Relaxed structures from a DFT study of a neutral In atom on Si's site in clean Si(001)-2×1, strained by +1.5% in its plane

They can include metastable forms and reference structures, such as a clean host or a free molecule. Learned potentials proposed many of the starting structures, and made any amorphous part.

A slab (H32InSi223, net moment 1 μB), relaxed in r2SCAN+rVV10 with the first 64 atoms held:
256
Lattice="15.6054 0 0 0 15.6054 0 0 0 32.5" pbc="T T F"
H 1.144 1.951 6
H 2.758 1.951 6
H 5.045 1.951 6
H 6.659 1.951 6
H 8.946 1.951 6
H 10.56 1.951 6
H 12.848 1.951 6
H 14.462 1.951 6
H 1.144 5.852 6
H 2.758 5.852 6
H 5.045 5.852 6
H 6.659 5.852 6
H 8.946 5.852 6
H 10.56 5.852 6
H 12.848 5.852 6
H 14.462 5.852 6
H 1.144 9.753 6
H 2.758 9.753 6
H 5.045 9.753 6
H 6.659 9.753 6
H 8.946 9.753 6
H 10.56 9.753 6
H 12.848 9.753 6
H 14.462 9.753 6
H 1.144 13.655 6
H 2.758 13.655 6
H 5.045 13.655 6
H 6.659 13.655 6
H 8.946 13.655 6
H 10.56 13.655 6
H 12.848 13.655 6
H 14.462 13.655 6
Si 0 1.951 6.955
Si 3.901 1.951 6.955
Si 7.803 1.951 6.955
Si 11.704 1.951 6.955
Si 0 5.852 6.955
Si 3.901 5.852 6.955
Si 7.803 5.852 6.955
Si 11.704 5.852 6.955
Si 0 9.753 6.955
Si 3.901 9.753 6.955
Si 7.803 9.753 6.955
Si 11.704 9.753 6.955
Si 0 13.655 6.955
Si 3.901 13.655 6.955
Si 7.803 13.655 6.955
Si 11.704 13.655 6.955
Si 0 0 8.3
Si 3.901 0 8.3
Si 7.803 0 8.3
Si 11.704 0 8.3
Si 0 3.901 8.3
Si 3.901 3.901 8.3
Si 7.803 3.901 8.3
Si 11.704 3.901 8.3
Si 0 7.803 8.3
Si 3.901 7.803 8.3
Si 7.803 7.803 8.3
Si 11.704 7.803 8.3
Si 0 11.704 8.3
Si 3.901 11.704 8.3
Si 7.803 11.704 8.3
Si 11.704 11.704 8.3
Si 1.951 0.001 9.64
Si 5.851 0.001 9.648
Si 9.755 -0.001 9.64
Si 13.655 0 9.648
Si 1.952 3.902 9.64
Si 5.842 3.89 9.635
Si 9.763 3.891 9.631
Si 13.654 3.902 9.649
Si 1.951 7.803 9.642
Si 9.749 7.802 9.648
Si 13.654 7.803 9.65
Si 1.951 11.705 9.64
Si 5.842 11.717 9.635
Si 9.762 11.713 9.632
Si 13.654 11.703 9.649
Si 5.855 7.803 9.653
Si 5.855 1.949 10.998
Si 9.756 1.948 10.985
Si 1.953 1.951 10.982
Si 13.658 1.951 10.996
Si 5.843 5.83 10.978
Si 9.76 5.832 10.971
Si 1.951 5.852 10.984
Si 13.653 5.852 10.999
Si 1.951 9.755 10.983
Si 5.842 9.778 10.977
Si 9.76 9.771 10.973
Si 13.653 9.754 11
Si 1.953 13.656 10.982
Si 5.855 13.658 10.998
Si 9.756 13.657 10.985
Si 13.658 13.655 10.996
Si 7.815 1.922 12.339
Si 11.701 1.95 12.335
Si 0.012 1.951 12.334
Si 3.895 1.95 12.334
Si 7.801 5.711 12.264
Si 0.009 5.853 12.335
Si 3.894 5.851 12.335
Si 11.695 5.855 12.341
Si 0.008 9.754 12.335
Si 3.893 9.757 12.335
Si 11.694 9.752 12.342
Si 7.799 9.897 12.265
Si 0.011 13.655 12.334
Si 3.895 13.658 12.334
Si 7.814 13.683 12.339
Si 11.701 13.656 12.335
Si 0.021 0 13.679
Si 3.897 0.001 13.681
Si 7.825 0 13.686
Si 11.702 0.001 13.681
Si 0.013 3.901 13.68
Si 3.887 3.901 13.679
Si 7.818 3.854 13.674
Si 11.695 3.9 13.68
Si 0.021 7.803 13.681
Si 3.845 7.804 13.685
In 7.849 7.802 13.697
Si 11.748 7.803 13.698
Si 0.013 11.705 13.68
Si 3.888 11.708 13.678
Si 11.696 11.706 13.68
Si 7.818 11.752 13.675
Si 5.862 0.001 15.001
Si 13.667 0.001 14.999
Si 5.85 3.9 14.994
Si 13.657 3.901 14.999
Si 13.693 7.804 15.001
Si 5.849 11.708 14.995
Si 13.656 11.706 15
Si 1.96 0.001 15.052
Si 9.767 0.001 15.056
Si 1.951 3.901 15.052
Si 9.759 3.905 15.052
Si 1.93 7.804 15.054
Si 5.706 7.806 15.075
Si 1.95 11.707 15.052
Si 9.759 11.702 15.052
Si 9.915 7.804 15.151
Si 5.857 1.953 16.332
Si 13.663 1.951 16.332
Si 5.844 5.841 16.346
Si 13.667 5.85 16.335
Si 5.844 9.768 16.347
Si 13.667 9.757 16.335
Si 5.857 13.655 16.333
Si 13.663 13.656 16.333
Si 1.957 1.951 16.41
Si 9.766 1.954 16.409
Si 9.799 5.839 16.438
Si 1.958 5.85 16.41
Si 1.959 9.757 16.41
Si 9.8 9.768 16.439
Si 1.957 13.657 16.409
Si 9.766 13.653 16.409
Si 3.948 1.95 17.717
Si 7.772 1.955 17.711
Si 11.757 1.95 17.72
Si 15.573 1.952 17.717
Si 3.939 5.837 17.733
Si 11.775 5.832 17.743
Si 15.574 5.848 17.718
Si 7.777 5.858 17.704
Si 3.938 9.77 17.734
Si 7.777 9.75 17.704
Si 11.774 9.777 17.744
Si 15.575 9.76 17.718
Si 3.948 13.658 17.717
Si 7.772 13.653 17.712
Si 11.757 13.658 17.72
Si 15.572 13.657 17.716
Si 3.942 0.001 19.064
Si 7.729 0.001 19.052
Si 11.749 0.001 19.065
Si 15.528 0.001 19.058
Si 3.989 3.89 19.072
Si 7.783 3.907 19.054
Si 11.815 3.888 19.079
Si 15.583 3.899 19.067
Si 3.947 7.803 19.059
Si 7.731 7.804 19.05
Si 11.753 7.804 19.063
Si 15.532 7.804 19.054
Si 3.99 11.718 19.072
Si 7.784 11.701 19.055
Si 11.817 11.72 19.08
Si 15.584 11.71 19.067
Si 1.923 0.002 20.278
Si 9.727 0.002 20.274
Si 1.99 3.898 20.288
Si 9.801 3.902 20.275
Si 1.927 7.804 20.273
Si 9.731 7.803 20.271
Si 1.991 11.712 20.288
Si 9.801 11.706 20.276
Si 5.835 0.001 20.522
Si 13.637 0.001 20.531
Si 5.897 3.903 20.523
Si 13.705 3.894 20.543
Si 5.837 7.804 20.52
Si 13.638 7.804 20.528
Si 5.897 11.705 20.523
Si 13.705 11.715 20.543
Si 1.958 1.946 21.6
Si 9.764 1.952 21.59
Si 1.96 5.856 21.591
Si 9.766 5.854 21.587
Si 1.962 9.753 21.591
Si 9.766 9.753 21.587
Si 1.96 13.663 21.601
Si 9.764 13.656 21.59
Si 13.67 1.945 21.932
Si 5.869 1.952 21.915
Si 5.867 5.854 21.914
Si 13.669 5.854 21.922
Si 5.867 9.753 21.914
Si 13.67 9.754 21.922
Si 5.869 13.655 21.915
Si 13.671 13.663 21.932
Si 0.134 1.849 23.147
Si 7.938 1.849 23.132
Si 3.797 2.052 23.129
Si 11.591 2.055 23.133
Si 3.794 5.753 23.127
Si 11.593 5.753 23.129
Si 0.135 5.96 23.136
Si 7.938 5.957 23.128
Si 0.136 9.65 23.135
Si 7.938 9.651 23.128
Si 3.794 9.853 23.126
Si 11.594 9.856 23.13
Si 3.798 13.552 23.131
Si 11.592 13.557 23.133
Si 0.135 13.761 23.147
Si 7.937 13.759 23.132
Si 2.929 -0.001 23.864
Si 10.713 0.003 23.861
Si 1.013 3.906 23.862
Si 8.815 3.904 23.857
Si 2.914 7.803 23.86
Si 10.713 7.805 23.858
Si 1.017 11.704 23.861
Si 8.813 11.704 23.856
Si 0.705 0.002 24.547
Si 8.487 0.002 24.546
Si 3.24 3.903 24.534
Si 11.04 3.905 24.544
Si 8.487 7.804 24.546
Si 3.242 11.702 24.539
Si 11.038 11.705 24.54
Si 0.689 7.805 24.554

A slab (H32InSi223, net moment 1 μB), relaxed in r2SCAN+rVV10 with the first 64 atoms held:
256
Lattice="15.6054 0 0 0 15.6054 0 0 0 32.5" pbc="T T F"
H 1.144 1.951 6
H 2.758 1.951 6
H 5.045 1.951 6
H 6.659 1.951 6
H 8.946 1.951 6
H 10.56 1.951 6
H 12.848 1.951 6
H 14.462 1.951 6
H 1.144 5.852 6
H 2.758 5.852 6
H 5.045 5.852 6
H 6.659 5.852 6
H 8.946 5.852 6
H 10.56 5.852 6
H 12.848 5.852 6
H 14.462 5.852 6
H 1.144 9.753 6
H 2.758 9.753 6
H 5.045 9.753 6
H 6.659 9.753 6
H 8.946 9.753 6
H 10.56 9.753 6
H 12.848 9.753 6
H 14.462 9.753 6
H 1.144 13.655 6
H 2.758 13.655 6
H 5.045 13.655 6
H 6.659 13.655 6
H 8.946 13.655 6
H 10.56 13.655 6
H 12.848 13.655 6
H 14.462 13.655 6
Si 0 1.951 6.955
Si 3.901 1.951 6.955
Si 7.803 1.951 6.955
Si 11.704 1.951 6.955
Si 0 5.852 6.955
Si 3.901 5.852 6.955
Si 7.803 5.852 6.955
Si 11.704 5.852 6.955
Si 0 9.753 6.955
Si 3.901 9.753 6.955
Si 7.803 9.753 6.955
Si 11.704 9.753 6.955
Si 0 13.655 6.955
Si 3.901 13.655 6.955
Si 7.803 13.655 6.955
Si 11.704 13.655 6.955
Si 0 0 8.3
Si 3.901 0 8.3
Si 7.803 0 8.3
Si 11.704 0 8.3
Si 0 3.901 8.3
Si 3.901 3.901 8.3
Si 7.803 3.901 8.3
Si 11.704 3.901 8.3
Si 0 7.803 8.3
Si 3.901 7.803 8.3
Si 7.803 7.803 8.3
Si 11.704 7.803 8.3
Si 0 11.704 8.3
Si 3.901 11.704 8.3
Si 7.803 11.704 8.3
Si 11.704 11.704 8.3
Si 1.951 0 9.641
Si 5.851 0.001 9.648
Si 9.755 -0.001 9.641
Si 13.655 0 9.648
Si 1.951 3.902 9.641
Si 5.842 3.89 9.636
Si 9.763 3.89 9.629
Si 13.654 3.902 9.649
Si 1.951 7.803 9.643
Si 9.75 7.802 9.647
Si 13.654 7.803 9.65
Si 1.951 11.704 9.641
Si 5.841 11.716 9.635
Si 9.762 11.714 9.63
Si 13.654 11.703 9.649
Si 5.855 7.803 9.654
Si 5.854 1.949 10.999
Si 9.754 1.948 10.985
Si 1.952 1.951 10.983
Si 13.656 1.951 10.996
Si 5.845 5.829 10.978
Si 9.759 5.83 10.967
Si 1.952 5.852 10.986
Si 13.652 5.852 10.999
Si 1.952 9.755 10.986
Si 5.845 9.778 10.978
Si 9.76 9.774 10.969
Si 13.652 9.754 11
Si 1.952 13.655 10.983
Si 5.854 13.657 10.998
Si 9.754 13.657 10.985
Si 13.655 13.655 10.996
Si 7.812 1.924 12.341
Si 0.009 1.95 12.335
Si 3.895 1.951 12.336
Si 11.698 1.95 12.335
Si 7.807 5.716 12.261
Si 0.007 5.853 12.335
Si 3.896 5.852 12.338
Si 11.693 5.854 12.34
Si 0.007 9.753 12.336
Si 3.896 9.755 12.337
Si 11.693 9.753 12.34
Si 7.806 9.89 12.261
Si 0.009 13.655 12.335
Si 3.894 13.656 12.335
Si 7.812 13.682 12.341
Si 11.698 13.655 12.335
Si 0.009 0 13.682
Si 3.888 0.001 13.681
Si 7.814 0 13.688
Si 11.69 0 13.68
Si 0.017 3.9 13.68
Si 3.894 3.901 13.682
Si 7.822 3.859 13.672
Si 11.699 3.901 13.682
Si 0.01 7.803 13.682
Si 3.841 7.803 13.69
In 7.827 7.802 13.698
Si 11.734 7.803 13.696
Si 0.017 11.705 13.68
Si 3.894 11.706 13.682
Si 7.822 11.746 13.673
Si 11.699 11.705 13.682
Si 5.848 0 15.004
Si 13.65 0 15.001
Si 5.861 3.903 14.997
Si 13.663 3.9 15.001
Si 1.922 7.803 15.05
Si 13.677 7.803 14.999
Si 5.86 11.704 14.997
Si 13.662 11.706 15.002
Si 1.949 0 15.052
Si 9.755 0 15.057
Si 1.956 3.9 15.052
Si 9.762 3.904 15.052
Si 5.703 7.804 15.082
Si 9.898 7.804 15.146
Si 1.955 11.706 15.052
Si 9.762 11.701 15.052
Si 13.656 1.95 16.336
Si 5.853 1.954 16.334
Si 13.663 5.852 16.335
Si 13.663 9.755 16.336
Si 5.852 13.652 16.334
Si 13.656 13.656 16.337
Si 1.952 1.95 16.409
Si 9.759 1.954 16.41
Si 5.835 5.841 16.355
Si 9.793 5.841 16.436
Si 1.954 5.851 16.408
Si 1.954 9.754 16.408
Si 5.835 9.765 16.355
Si 9.794 9.766 16.437
Si 1.952 13.656 16.41
Si 9.759 13.652 16.411
Si 15.567 1.95 17.717
Si 3.942 1.951 17.718
Si 7.766 1.953 17.715
Si 11.747 1.951 17.725
Si 3.931 5.833 17.734
Si 11.769 5.831 17.74
Si 7.774 5.859 17.707
Si 15.572 5.853 17.716
Si 7.774 9.748 17.707
Si 3.931 9.773 17.735
Si 11.768 9.775 17.742
Si 15.572 9.754 17.715
Si 3.942 13.654 17.719
Si 7.766 13.653 17.715
Si 11.747 13.656 17.726
Si 15.567 13.657 17.717
Si 3.985 0 19.059
Si 7.769 0 19.06
Si 11.782 0.001 19.07
Si 15.575 0.001 19.065
Si 3.926 3.891 19.077
Si 7.73 3.906 19.055
Si 11.758 3.891 19.085
Si 15.53 3.902 19.057
Si 3.988 7.803 19.052
Si 7.779 7.803 19.06
Si 11.8 7.803 19.059
Si 15.58 7.803 19.064
Si 3.926 11.715 19.078
Si 7.73 11.7 19.056
Si 11.758 11.716 19.087
Si 15.531 11.704 19.056
Si 1.986 0.002 20.283
Si 9.777 0.001 20.292
Si 1.913 3.896 20.292
Si 9.731 3.909 20.284
Si 1.992 7.805 20.28
Si 9.8 7.803 20.276
Si 1.913 11.713 20.292
Si 9.73 11.697 20.287
Si 5.882 0.001 20.525
Si 13.686 0.001 20.529
Si 5.828 3.905 20.519
Si 13.647 3.903 20.534
Si 5.884 7.803 20.516
Si 13.693 7.803 20.53
Si 5.828 11.701 20.52
Si 13.648 11.703 20.535
Si 1.951 1.948 21.603
Si 9.73 1.953 21.599
Si 1.956 5.853 21.595
Si 9.763 5.858 21.596
Si 9.764 9.747 21.597
Si 1.956 9.756 21.596
Si 1.95 13.662 21.603
Si 9.734 13.655 21.601
Si 5.846 1.958 21.91
Si 13.69 1.956 21.916
Si 5.853 5.857 21.909
Si 13.667 5.853 21.927
Si 5.851 9.749 21.91
Si 13.667 9.752 21.927
Si 5.846 13.648 21.911
Si 13.691 13.652 21.916
Si 3.785 1.85 23.135
Si 11.608 1.935 23.095
Si 7.907 2.066 23.128
Si 0.132 5.752 23.142
Si 7.922 5.766 23.122
Si 3.788 5.955 23.132
Si 11.594 5.972 23.142
Si 11.595 9.629 23.144
Si 3.788 9.652 23.135
Si 7.921 9.837 23.124
Si 0.132 9.854 23.142
Si 7.908 13.543 23.128
Si 11.611 13.667 23.098
Si 3.784 13.756 23.135
Si 0.135 2.055 23.156
Si 0.136 13.555 23.156
Si 1.012 0.002 23.882
Si 2.912 3.903 23.864
Si 10.677 3.948 23.858
Si 1.013 7.803 23.87
Si 8.815 7.802 23.856
Si 2.912 11.703 23.868
Si 10.682 11.653 23.859
Si 8.602 0.001 23.976
Si 10.887 15.604 24.208
Si 8.454 3.919 24.533
Si 3.24 7.802 24.55
Si 8.458 11.687 24.525
Si 3.245 0.001 24.554
Si 0.688 3.909 24.562
Si 11.041 7.8 24.577
Si 0.687 11.7 24.558
